Calculated properties

Calculations on Mn on C's site in C (Fd-3m) (charge 0, spin 1/2, about D2d symmetry, nucleus: C with 4 C at 1.54 to 1.55 Å, 2.96 Å from the atom with the most spin, mean of 4 alike) with r2SCAN on HSE06 geometries yield a net spin on the atom (in its Voronoi cell) of -0.001 electrons.
With r2SCAN on HSE06 geometries, we obtain for a Cu–S defect pair (Cu_i–S_O) in monoclinic HfO2 (P21/c, no. 14) (charge +2, spin 1/2, on the O site with 3 Hf at a mean 2.08 Å, about C1 symmetry, nucleus: Hf with 7 O at 2.06 to 2.21 Å and 1 Cu at 2.61 Å, 2.61 Å from the atom with the most spin) a net spin on the atom (in its Voronoi cell) of -0.005 electrons.
With hybrid DFT (HSE06), we obtain for the As–vacancy pair (E center) (VGe–AsGe) in Ge-I (at the measured lattice, charge 0, spin 1/2, about Cs symmetry, nucleus: Ge with 3 Ge at 2.47 to 2.55 Å, 3.52 Å from the atom with the most spin, mean of 2 alike) (remark: probably depends on the cell's size; sensitive to the k-mesh) a net spin on the atom (in its Voronoi cell) of 0.046 electrons, a net s spin on the atom (in its PAW sphere) of 0.009 electrons, a net p spin on the atom (in its PAW sphere) of 0.016 electrons and a net d spin on the atom (in its PAW sphere) of 0.002 electrons.
Calculations on a Cl–C defect pair (ClC–CSi) in 4H-SiC (4H polytype, charge +2, spin 1/2, on the hexagonal site of Si and the quasi-cubic site of C, about Cs symmetry, nucleus: C with 3 C at 1.56 to 1.57 Å, part of the defect and with the most spin) with r2SCAN on HSE06 geometries yield a net spin on the atom (in its Voronoi cell) of 0.580 electrons.